Q: What does BEEF-vdW on rev-vdW-DF2 geometries give for an ordered monolayer of the sulfonic acid C6H6O3S (R-SO3H → RSO3* + H*, R = phenyl, H* on a surface anion) on bare α-Al2O3(1-102) (remark: this kind of calculation missed its lab check)?
A: The packing density with the lowest energy per molecule (out of 2.74 and 4.11) is 2.74 molecules/nm².

Q: What does optB88-vdW on rev-vdW-DF2 geometries give for an ordered monolayer of the carboxylic acid C11H5F17O2 (R-COOH → RCOO* + ½ H2, R = 1H,1H,2H,2H-perfluorodecyl) on bare W(110) (remark: this kind of calculation missed its lab check; at one density or more, a carboxylate has bent over, and binds through its carbon too)?
A: The packing density with the lowest energy per molecule (out of 2.36, 2.83 and 3.54) is 3.54 molecules/nm².

Task: estimate the BEEF-vdW on rev-vdW-DF2 geometries result for an ordered monolayer of the alcohol C12H26O (R-OH → RO* + H*, R = dodecyl, H* on a surface anion) on unpassivated (110) face of rutile-structured SnO2 (remark: this kind of calculation missed its lab check; sensitive to the slab's thickness; at one density or more, protons moved, so the layer isn't quite the equation's product).
Answer: packing density with the lowest energy per molecule (out of 2.33, 3.11 and 4.66) 2.33 molecules/nm²

Task: estimate the rev-vdW-DF2 result for an ordered monolayer of the carboxylic acid C5H10O2 (R-COOH → RCOO* + ½ H2, R = butyl) on clean nickel (111) surface (remark: this kind of calculation missed its lab check).
Answer: packing density with the lowest energy per molecule (out of 3.85, 4.81 and 5.5) 4.81 molecules/nm²

Q: What does optB88-vdW on rev-vdW-DF2 geometries give for an ordered monolayer of the thiol C18H38S (R-SH → RS* + ½ H2, R = octadecyl) on bare (110) surface of NiAl (remark: this kind of calculation missed its lab check)?
A: The packing density with the lowest energy per molecule (out of 3.46 and 4.33) is 3.46 molecules/nm².

Task: estimate the r2SCAN+rVV10 on rev-vdW-DF2 geometries result for an ordered monolayer of the alcohol C12H26O (R-OH → RO* + H*, R = dodecyl, H* on a surface anion) on bare (100) surface of MgO (remark: this kind of calculation missed its lab check; at one density or more, protons moved, so the layer isn't quite the equation's product).
Answer: packing density with the lowest energy per molecule (out of 3.25, 3.79 and 4.55) 4.55 molecules/nm²

Task: estimate the BEEF-vdW on rev-vdW-DF2 geometries result for an ordered monolayer of the carboxylic acid C12H22O2 (R-COOH → RCOO* + ½ H2, R = undec-10-enyl) on clean aluminum (111) surface (remark: this kind of calculation missed its lab check).
Answer: packing density with the lowest energy per molecule (out of 3.63, 4.15 and 4.84) 4.15 molecules/nm²

Q: What does BEEF-vdW on rev-vdW-DF2 geometries give for an ordered monolayer of the amine C6H7N (R-NH2 → RNH2*, R = phenyl) on bare Rh(111) (remark: this kind of calculation missed its lab check; at one density or more, not every molecule is bonded to the surface)?
A: The packing density with the lowest energy per molecule (out of 3.22, 4.02 and 4.6) is 3.22 molecules/nm².

Task: estimate the optB88-vdW on rev-vdW-DF2 geometries result for an ordered monolayer of the carboxylic acid C19H38O2 (R-COOH → RCOO* + ½ H2, R = octadecyl) on bare W2N(001) crystallizing in the tetragonal β-Mo2N type (remark: this kind of calculation missed its lab check).
Answer: packing density with the lowest energy per molecule (out of 3.64 and 5.46) 5.46 molecules/nm²

Task: estimate the optB88-vdW on rev-vdW-DF2 geometries result for an ordered monolayer of the alkene C12H7F17 (C-H* + R-CH=CH2 → C-CH2CH2R*, R = 1H,1H,2H,2H-perfluorodecyl) on fully H-terminated diamond (111), i.e. one H atop each top-layer C (remark: this kind of calculation missed its lab check).
Answer: packing density with the lowest energy per molecule (out of 2.61, 3.04 and 3.65) 3.04 molecules/nm²

Q: What does optB88-vdW on rev-vdW-DF2 geometries give for an ordered monolayer of the amine C12H27N (R-NH2 → RNH2*, R = dodecyl) on clean silver (111) surface (remark: this kind of calculation missed its lab check; at one density or more, not every molecule is bonded to the surface)?
A: The packing density with the lowest energy per molecule (out of 3.97, 4.63 and 5.56) is 5.56 molecules/nm².

Task: estimate the optB88-vdW on rev-vdW-DF2 geometries result for an ordered monolayer of the carboxylic acid C13H26O2 (R-COOH → RCOO* + ½ H2, R = dodecyl) on bare Re(0001) (remark: this kind of calculation missed its lab check).
Answer: packing density with the lowest energy per molecule (out of 3.81, 4.36 and 5.08) 4.36 molecules/nm²